the 180° domain wall on (110) in polar orthorhombic (Pca21) Hf₀.₇₅Zr₀.₂₅O₂ (a twin that exchanges a and b, by the operation (b,-a,-c), cations ordered with one Zr in each 12-atom cell) was studied in r2SCAN+rVV10 (remark: not checked against measurements), where its ΔP across the wall (O staying in its cation tetrahedron) equals 108.0 μC/cm² and its expansion normal to the domain wall equals 7 pm.